Computed values

Formula, Symmetry, Functional, Frequency of the lowest Γ-point optical mode (negative values denote imaginary frequencies) [cm-1]
Ta2Ag, I4/mmm, PET-OMAD-S (machine-learned potential), 100.0
Cd3Se2Te, P3m1, HSE06, 20.41